DFT results

crystal; symmetry; theory; lowest Γ-point phonon frequency excluding acoustic modes (imaginary reported as negative) [cm-1]
FeK2Se2; Ibam; DFT (PBEsol); 57.18
Ca4Ge4MgZn3; Imm2; SevenNet-0 (machine-learned potential); -69.87
C3Hf4N; Cmmm; MACE-MPA-0 (machine-learned potential); 114.7
Fe4ReV5; P4/mmm; SevenNet-l3i5 (machine-learned potential); 46.84
Ni3Pd2Rh; P4/mmm; MACE-MPA-0 (machine-learned potential); 87.78
Ag2Au4GaInMg4; P2/m; PET-OMat-S (machine-learned potential); 32.96
TaCu3; P63/mmc; SevenNet-0 (machine-learned potential); 42.46
Hf3N8Ta5; Amm2; MACE-MPA-0 (machine-learned potential); 90.27